Compound	Space group	Case	Functional	Remark	Specific surface energy [J/m2]
InPd<sub>4</sub>Sb<sub>3</sub>	Imm2	(0 1 0)-oriented surface, 16.8 Å film	HSE06	doubtful: it includes the strain energy of another functional's geometry	1.1